{"formula": "monoclinic Ta3Nb8", "sg": "C2/m", "case": "(001) surface, slab thickness = 18.6 Å", "xc": "HSE12", "DOS near EF (about ±0.2 eV) [states/eV per atom]": 0.908}
{"formula": "clinopyroxene LiFeSi2O6", "sg": "C2/c", "xc": "HSE06 hybrid DFT", "remark": "not the ground state", "calculated widest DOS gap near the Fermi level EF [eV]": 3.992, "calculated E_gap (HOMO-LUMO) [eV]": 3.992, "max. atomic spin moment ms [μB]": 4.157}